| compound | space group | functional | result |
|---|---|---|---|
| hexagonal TiSe | P-6m2 | DFT-r2SCAN | density 6.16 g/cm³; energy above competing phases -21 meV/atom; cohesive energy 4.89 eV/atom; states at Fermi level 0.17 per eV per atom |
| tetragonal Al4C2SeS | I-4 | AFQMC on the volume (with the RPA's size correction) | bulk modulus by AFQMC 114 GPa; volume by AFQMC 15.85 Å³ per atom; correction by AFQMC to the volume 0.1 % |